formula & theory & remark & result \\
\hline
Pm-3m CoGa(110)/Fm-3m BaTe(100) stack & r²SCAN+rVV10 & this method failed a lab check: work of separation & work of separation (WoS) 0.765 J/m2 \\
Fm-3m SrF2(111) on an I4/mcm TlInSe2(100) substrate & r²SCAN+rVV10 with HSE06 band edges & - & ΔE_v (SrF2 relative to TlInSe2) -3.98 eV; ΔE_c (SrF2 relative to TlInSe2) 4.14 eV \\
WSi2N4 on SnS2 & HSE06 with r²SCAN's spin-orbit shift & - & computed band gap E_g of SnS2 2.46 eV; computed band gap E_g of WSi2N4 2.73 eV \\
Pnma YScO3(001)/Pnma NaMgF3(001) stack, coincidence cell 2 & r²SCAN+rVV10 & - & work of separation (WoS) 2.03 J/m2; shortest interfacial contact distance 1.99 Å; interface dipole 0.164 eV \\
Pbcn FeAl3Si2(001)/R-3m RbDyO2(0001) stack & r²SCAN+rVV10 & - & shortest interfacial contact distance 3.62 Å; interface dipole 3.18 eV \\
P4/mmm Ba2Nb5O9(001) on F-43m CdSe(110) & r²SCAN+rVV10 & - & shortest interfacial contact distance 3.19 Å; interface dipole -2.09 eV \\
monolayer LaOI stacked on monolayer BiBrTe & r²SCAN+rVV10 & - & E_bind 10.2 meV/Å^2; van der Waals gap 3.80 Å; interface dipole -0.0640 eV \\
R-3m PdCoO2(01-12) on F-43m AlP(110) & r²SCAN+rVV10 with HSE06 band edges & this method failed a lab check: a barrier's change between two metals on one substrate & φ_Bn 1.03 eV; φ_Bp 1.24 eV \\
Imm2 Cu2GeTe3(101)/P-6m2 InSe(0001) stack & r²SCAN+rVV10 & - & shortest interfacial contact distance 2.43 Å; interface dipole 0.145 eV \\
R-3m PdCoO2(01-12) on P63/mmc Sc2O2S(0001) & r²SCAN+rVV10 with HSE06 band edges & this method failed a lab check: a barrier's change between two metals on one substrate & φ_Bn 1.49 eV; φ_Bp 1.75 eV \\
Pnma TiSi(001)/Pa-3 MgSe2(110) stack & r²SCAN+rVV10 & - & shortest interfacial contact distance 2.35 Å; interface dipole -0.628 eV \\
Pnnm RuSb2(010) on a P63/mmc ScAl3C3(0001) substrate & r²SCAN+rVV10 with HSE06 band edges & - & ΔE_v (RuSb2 relative to ScAl3C3) -0.286 eV; ΔE_c (RuSb2 relative to ScAl3C3) -0.495 eV \\